Computed values

When one triplet O2 molecule in HfSiO₄ in non-crystalline form (at one cell's bottleneck, in a ring of 2 Hf, 6 Si and 8 O atoms, centred 1.45 Å from the nearest atom of the undisturbed glass, closest contact O to O 2.42 Å, at the transition state) is calculated with r2SCAN+rVV10 (remark: a learned potential made the glass; bonds of the glass change; the search can miss sites where the gas takes an electron or reacts), the highest harmonic vibrational wavenumber of the guest in the rigid glass is 1600 cm-1, the 2nd highest guest harmonic frequency in the frozen-host approximation is 250 cm-1, the rigid-host harmonic frequency ω of guest mode 3 (in descending order of frequency) is 230 cm-1, the 4th highest harmonic vibrational wavenumber of the guest in the rigid glass is 170 cm-1 and the 5th highest harmonic vibrational wavenumber of the guest in the rigid glass is 150 cm-1.
We ran r2SCAN+rVV10 on one He atom in organosilicate glass (SiCOH) with one methyl group to three Si (modelled as Si30C10O55H30) (at one cell's bottleneck, in a ring of 11 Si and 11 O atoms, centred 1.78 Å from the nearest atom of the undisturbed glass, closest contact He to H 2.09 Å, at the transition state) (remark: the glass is a bond-switching model) and found that its highest harmonic vibrational wavenumber of the guest in the rigid glass is 420 cm-1 and its 2nd highest guest harmonic frequency in the frozen-host approximation is 170 cm-1.
We ran r2SCAN+rVV10 on one CH4 molecule in amorphous silicon nitride with 20 at.% incorporated H (SiN:H, simulated as Si₄₄N₆₂H₂₆) (at one cell's lowest site, centred 2.09 Å from the nearest atom of the undisturbed glass, closest contact H to H 1.94 Å, at rest) (remark: the glass is a bond-switching model) and found that its 7th highest harmonic vibrational wavenumber of the guest in the rigid glass is 1350 cm-1, its 8th highest harmonic vibrational wavenumber of the guest in the rigid glass is 1330 cm-1, its 9th highest harmonic vibrational wavenumber of the guest in the rigid glass is 1310 cm-1, its 10th highest harmonic vibrational wavenumber of the guest in the rigid glass is 500 cm-1, its 11th highest harmonic vibrational wavenumber of the guest in the rigid glass is 460 cm-1 and its 12th highest harmonic vibrational wavenumber of the guest in the rigid glass is 400 cm-1.
We ran r2SCAN+rVV10 on one H2O molecule in Y₂O₃ in non-crystalline form (at one cell's lowest site, centred 2.11 Å from the nearest atom of the undisturbed glass, closest contact H to O 1.58 Å, at rest) (remark: a learned potential made the glass; bonds of the glass change; for the intact gas, which may also react with the glass) and found that its highest harmonic vibrational wavenumber of the guest in the rigid glass is 2890 cm-1, its 2nd highest guest harmonic frequency in the frozen-host approximation is 2870 cm-1, its rigid-host harmonic frequency ω of guest mode 3 (in descending order of frequency) is 1510 cm-1, its 4th highest harmonic vibrational wavenumber of the guest in the rigid glass is 1030 cm-1, its 5th highest harmonic vibrational wavenumber of the guest in the rigid glass is 890 cm-1 and its 6th highest harmonic vibrational wavenumber of the guest in the rigid glass is 820 cm-1.
We ran r2SCAN+rVV10 on one triplet O2 molecule in amorphous SiBCN with 8% H (modelled as Si28B24N54C8H10) (at one cell's lowest site, centred 3 Å from the nearest atom of the undisturbed glass, closest contact O to H 2.60 Å, at rest) (remark: the glass is a bond-switching model; the search can miss sites where the gas takes an electron or reacts) and found that its highest harmonic vibrational wavenumber of the guest in the rigid glass is 1600 cm-1, its 2nd highest guest harmonic frequency in the frozen-host approximation is 110 cm-1, its rigid-host harmonic frequency ω of guest mode 3 (in descending order of frequency) is 100 cm-1, its 4th highest harmonic vibrational wavenumber of the guest in the rigid glass is 80 cm-1, its 5th highest harmonic vibrational wavenumber of the guest in the rigid glass is 70 cm-1 and its 6th highest harmonic vibrational wavenumber of the guest in the rigid glass is 40 cm-1.
We ran r2SCAN+rVV10 on one Ne atom in amorphous Si4O5N2 (at one cell's bottleneck, in a ring of 7 Si, 3 N and 4 O atoms, centred 2.17 Å from the nearest atom of the undisturbed glass, closest contact Ne to O 2.34 Å, at the transition state) (remark: a learned potential made the glass; the top is approximate, as no saddle converged) and found that its highest harmonic vibrational wavenumber of the guest in the rigid glass is 330 cm-1 and its 2nd highest guest harmonic frequency in the frozen-host approximation is 200 cm-1.
We ran r2SCAN+rVV10 on one CO2 molecule in low-k organosilicate glass (SiCOH) with a 1:1 CH3:Si ratio (Si₂₂C₂₂O₃₃H₆₆ supercell) (at one cell's bottleneck, centred 1.13 Å from the nearest atom of the undisturbed glass, closest contact O to H 2.30 Å, at the transition state) (remark: the glass is a bond-switching model) and found that its highest harmonic vibrational wavenumber of the guest in the rigid glass is 2420 cm-1, its 2nd highest guest harmonic frequency in the frozen-host approximation is 1370 cm-1, its rigid-host harmonic frequency ω of guest mode 3 (in descending order of frequency) is 630 cm-1, its 4th highest harmonic vibrational wavenumber of the guest in the rigid glass is 610 cm-1, its 5th highest harmonic vibrational wavenumber of the guest in the rigid glass is 170 cm-1 and its 6th highest harmonic vibrational wavenumber of the guest in the rigid glass is 160 cm-1.
When one NH3 molecule in amorphous Si₂₈B₆P₄O₇₅ (BPSG, 3 B : 2 P : 14 Si) (at one cell's lowest site, centred 2.2 Å from the nearest atom of the undisturbed glass, closest contact N to B 1.69 Å, at rest) is calculated with r2SCAN+rVV10 (remark: the glass is a bond-switching model; a structure isn't fully relaxed), the highest harmonic vibrational wavenumber of the guest in the rigid glass is 3500 cm-1, the 2nd highest guest harmonic frequency in the frozen-host approximation is 3460 cm-1, the rigid-host harmonic frequency ω of guest mode 3 (in descending order of frequency) is 3380 cm-1, the 4th highest harmonic vibrational wavenumber of the guest in the rigid glass is 1640 cm-1, the 5th highest harmonic vibrational wavenumber of the guest in the rigid glass is 1620 cm-1 and the 6th highest harmonic vibrational wavenumber of the guest in the rigid glass is 1360 cm-1.
We ran r2SCAN+rVV10 on one H2 molecule in amorphous SiO₂ (OH/Si = 1/6, modeled as Si₃₆O₇₅H₆) (at one cell's bottleneck, in a ring of 9 Si and 9 O atoms, centred 1.98 Å from the nearest atom of the undisturbed glass, closest contact H to H 2.04 Å, at the transition state) (remark: the glass is a bond-switching model) and found that its highest harmonic vibrational wavenumber of the guest in the rigid glass is 4470 cm-1, its 2nd highest guest harmonic frequency in the frozen-host approximation is 740 cm-1, its rigid-host harmonic frequency ω of guest mode 3 (in descending order of frequency) is 580 cm-1, its 4th highest harmonic vibrational wavenumber of the guest in the rigid glass is 420 cm-1 and its 5th highest harmonic vibrational wavenumber of the guest in the rigid glass is 340 cm-1.
We ran r2SCAN+rVV10 on one N2 molecule in Si₃₂C₁₆O₄₈H₃₂ model of organosilicate glass (SiCOH) in which one bridge in four is CH₂ (at one cell's bottleneck, in a ring of 7 Si, 1 C and 6 O atoms, centred 1.53 Å from the nearest atom of the undisturbed glass, closest contact N to H 2.38 Å, at the transition state) (remark: the glass is a bond-switching model; the top is approximate, as no saddle converged) and found that its highest harmonic vibrational wavenumber of the guest in the rigid glass is 2490 cm-1, its 2nd highest guest harmonic frequency in the frozen-host approximation is 270 cm-1, its rigid-host harmonic frequency ω of guest mode 3 (in descending order of frequency) is 240 cm-1, its 4th highest harmonic vibrational wavenumber of the guest in the rigid glass is 190 cm-1 and its 5th highest harmonic vibrational wavenumber of the guest in the rigid glass is 160 cm-1.
When one CH4 molecule in hydrogenated amorphous silicon carbide (SiC:H) with 42% H (modelled as Si40C44H60) (at one cell's bottleneck, in a ring of 9 Si and 9 C atoms, centred 1.53 Å from the nearest atom of the undisturbed glass, closest contact H to H 1.67 Å, at the transition state) is calculated with r2SCAN+rVV10 (remark: the glass is a bond-switching model), the 7th highest harmonic vibrational wavenumber of the guest in the rigid glass is 1360 cm-1, the 8th highest harmonic vibrational wavenumber of the guest in the rigid glass is 1340 cm-1, the 9th highest harmonic vibrational wavenumber of the guest in the rigid glass is 1300 cm-1, the 10th highest harmonic vibrational wavenumber of the guest in the rigid glass is 610 cm-1, the 11th highest harmonic vibrational wavenumber of the guest in the rigid glass is 490 cm-1 and the 12th highest harmonic vibrational wavenumber of the guest in the rigid glass is 400 cm-1.
When one Cl2 molecule in SiO₂ in a low-density amorphous state (at one cell's bottleneck, in a ring of 8 Si and 8 O atoms, centred 2.86 Å from the nearest atom of the undisturbed glass, closest contact Cl to O 2.93 Å, at the transition state) is calculated with r2SCAN+rVV10 (remark: the glass is a bond-switching model), the highest harmonic vibrational wavenumber of the guest in the rigid glass is 560 cm-1, the 2nd highest guest harmonic frequency in the frozen-host approximation is 160 cm-1, the rigid-host harmonic frequency ω of guest mode 3 (in descending order of frequency) is 110 cm-1, the 4th highest harmonic vibrational wavenumber of the guest in the rigid glass is 70 cm-1 and the 5th highest harmonic vibrational wavenumber of the guest in the rigid glass is 40 cm-1.
When one NO molecule in organosilicate glass (SiCOH) with two methyl groups to three Si (modelled as Si27C18O45H54) (at one cell's lowest site, centred 2.84 Å from the nearest atom of the undisturbed glass, closest contact N to H 2.65 Å, at rest) is calculated with r2SCAN+rVV10 (remark: the glass is a bond-switching model; the search can miss sites where the gas takes an electron or reacts), the highest harmonic vibrational wavenumber of the guest in the rigid glass is 1990 cm-1, the 2nd highest guest harmonic frequency in the frozen-host approximation is 100 cm-1, the rigid-host harmonic frequency ω of guest mode 3 (in descending order of frequency) is 90 cm-1, the 4th highest harmonic vibrational wavenumber of the guest in the rigid glass is 80 cm-1, the 5th highest harmonic vibrational wavenumber of the guest in the rigid glass is 70 cm-1 and the 6th highest harmonic vibrational wavenumber of the guest in the rigid glass is 50 cm-1.
We ran r2SCAN+rVV10 on one CO molecule in amorphous hydrogenated silicon carbonitride (a-SiCN:H) containing 39 at.% hydrogen (Si₃₆N₂₂C₂₈H₅₄ model) (at one cell's bottleneck, in a ring of 13 Si, 10 C and 3 N atoms, centred 1.81 Å from the nearest atom of the undisturbed glass, closest contact O to H 2.27 Å, at the transition state) (remark: the glass is a bond-switching model; for the intact gas, which may also react with the glass) and found that its highest harmonic vibrational wavenumber of the guest in the rigid glass is 2160 cm-1, its 2nd highest guest harmonic frequency in the frozen-host approximation is 210 cm-1, its rigid-host harmonic frequency ω of guest mode 3 (in descending order of frequency) is 210 cm-1, its 4th highest harmonic vibrational wavenumber of the guest in the rigid glass is 160 cm-1 and its 5th highest harmonic vibrational wavenumber of the guest in the rigid glass is 140 cm-1.
When one Kr atom in amorphous SiOC (9 at.% C, no H, modeled as Si₄₂C₁₀O₆₄) (at one cell's lowest site, centred 3.46 Å from the nearest atom of the undisturbed glass, closest contacts Kr to O 3.47 Å and Kr to O 3.49 Å, at rest) is calculated with r2SCAN+rVV10 (remark: the glass is a bond-switching model), the highest harmonic vibrational wavenumber of the guest in the rigid glass is 40 cm-1, the 2nd highest guest harmonic frequency in the frozen-host approximation is 30 cm-1 and the rigid-host harmonic frequency ω of guest mode 3 (in descending order of frequency) is 10 cm-1.
We ran r2SCAN+rVV10 on one Xe atom in a-BN with sp² hybridization (at one cell's bottleneck, in a ring of 7 B and 7 N atoms, centred 0.94 Å from the nearest atom of the undisturbed glass, closest contact Xe to N 2.58 Å, at the transition state) (remark: the glass is a bond-switching model; bonds of the glass change) and found that its highest harmonic vibrational wavenumber of the guest in the rigid glass is 200 cm-1 and its 2nd highest guest harmonic frequency in the frozen-host approximation is 180 cm-1.
When one He atom in phosphosilicate glass (P/Si molar ratio 0.125, simulated as Si₃₂P₄O₇₄) (at one cell's lowest site, centred 3.04 Å from the nearest atom of the undisturbed glass, closest contact He to O 3.05 Å, at rest) is calculated with r2SCAN+rVV10 (remark: the glass is a bond-switching model), the highest harmonic vibrational wavenumber of the guest in the rigid glass is 100 cm-1 and the 2nd highest guest harmonic frequency in the frozen-host approximation is 60 cm-1.
We ran r2SCAN+rVV10 on one N2 molecule in Si₂N₂O in non-crystalline form (at one cell's lowest site, centred 2.62 Å from the nearest atom of the undisturbed glass, closest contact N to N 2.71 Å, at rest) (remark: a learned potential made the glass; for the intact gas, which may also react with the glass) and found that its highest harmonic vibrational wavenumber of the guest in the rigid glass is 2490 cm-1, its 2nd highest guest harmonic frequency in the frozen-host approximation is 230 cm-1, its rigid-host harmonic frequency ω of guest mode 3 (in descending order of frequency) is 180 cm-1, its 4th highest harmonic vibrational wavenumber of the guest in the rigid glass is 160 cm-1, its 5th highest harmonic vibrational wavenumber of the guest in the rigid glass is 120 cm-1 and its 6th highest harmonic vibrational wavenumber of the guest in the rigid glass is 110 cm-1.
We ran r2SCAN+rVV10 on one H2O molecule in a-SiO_x with x = 1.5 (simulation cell: Si₄₄O₆₆) (at one cell's lowest site, centred 2.78 Å from the nearest atom of the undisturbed glass, closest contact H to O 2.02 Å, at rest) (remark: the glass is a bond-switching model) and found that its 7th highest harmonic vibrational wavenumber of the guest in the rigid glass is 200 cm-1, its 8th highest harmonic vibrational wavenumber of the guest in the rigid glass is 120 cm-1 and its 9th highest harmonic vibrational wavenumber of the guest in the rigid glass is 100 cm-1.
When one CO2 molecule in a-Si:H with C_H = 10 at.% (simulation cell: H₁₂Si₁₀₈) (at one cell's lowest site, centred 2.53 Å from the nearest atom of the undisturbed glass, closest contact O to H 2.52 Å, at rest) is calculated with r2SCAN+rVV10 (remark: a learned potential made the glass; for the intact gas, which may also react with the glass), the highest harmonic vibrational wavenumber of the guest in the rigid glass is 2400 cm-1, the 2nd highest guest harmonic frequency in the frozen-host approximation is 1350 cm-1, the rigid-host harmonic frequency ω of guest mode 3 (in descending order of frequency) is 610 cm-1, the 4th highest harmonic vibrational wavenumber of the guest in the rigid glass is 600 cm-1, the 5th highest harmonic vibrational wavenumber of the guest in the rigid glass is 140 cm-1 and the 6th highest harmonic vibrational wavenumber of the guest in the rigid glass is 100 cm-1.
We ran r2SCAN+rVV10 on one H2O molecule in HfO₂ in non-crystalline form (at one cell's lowest site, centred 2.08 Å from the nearest atom of the undisturbed glass, closest contact H to O 1.43 Å, at rest) (remark: a learned potential made the glass; bonds of the glass change; for the intact gas, which may also react with the glass) and found that its 7th highest harmonic vibrational wavenumber of the guest in the rigid glass is 450 cm-1, its 8th highest harmonic vibrational wavenumber of the guest in the rigid glass is 370 cm-1 and its 9th highest harmonic vibrational wavenumber of the guest in the rigid glass is 260 cm-1.
We ran r2SCAN+rVV10 on one triplet O2 molecule in 7 at.% F-doped silica glass (SiOF) modeled as Si₃₆F₈O₆₈ (at one cell's bottleneck, in a ring of 8 Si and 8 O atoms, centred 2.46 Å from the nearest atom of the undisturbed glass, closest contact O to O 2.63 Å, at the transition state) (remark: the glass is a bond-switching model; the search can miss sites where the gas takes an electron or reacts; the top is approximate, as no saddle converged) and found that its highest harmonic vibrational wavenumber of the guest in the rigid glass is 1620 cm-1, its 2nd highest guest harmonic frequency in the frozen-host approximation is 230 cm-1, its rigid-host harmonic frequency ω of guest mode 3 (in descending order of frequency) is 160 cm-1, its 4th highest harmonic vibrational wavenumber of the guest in the rigid glass is 90 cm-1 and its 5th highest harmonic vibrational wavenumber of the guest in the rigid glass is 90 cm-1.
When one Ne atom in H-containing amorphous SiOCN (11 at.% H, simulated as Si₄₀O₄₀N₁₈C₁₀H₁₄) (at one cell's bottleneck, in a ring of 7 Si, 2 N and 5 O atoms, centred 1.73 Å from the nearest atom of the undisturbed glass, closest contact Ne to O 2.31 Å, at the transition state) is calculated with r2SCAN+rVV10 (remark: the glass is a bond-switching model), the highest harmonic vibrational wavenumber of the guest in the rigid glass is 360 cm-1 and the 2nd highest guest harmonic frequency in the frozen-host approximation is 210 cm-1.
When one Ne atom in amorphous Al2O3 (at one cell's bottleneck, in a ring of 5 Al and 5 O atoms, centred 1.82 Å from the nearest atom of the undisturbed glass, closest contact Ne to Al 2.01 Å, at the transition state) is calculated with r2SCAN+rVV10 (remark: a learned potential made the glass), the highest harmonic vibrational wavenumber of the guest in the rigid glass is 480 cm-1 and the 2nd highest guest harmonic frequency in the frozen-host approximation is 320 cm-1.
We ran r2SCAN+rVV10 on one Ne atom in a-C:H (36 at.% H, C₉₆H₅₄) (at one cell's bottleneck, centred 1.89 Å from the nearest atom of the undisturbed glass, closest contact Ne to H 1.99 Å, at the transition state) (remark: the glass is a bond-switching model) and found that its highest harmonic vibrational wavenumber of the guest in the rigid glass is 270 cm-1 and its 2nd highest guest harmonic frequency in the frozen-host approximation is 190 cm-1.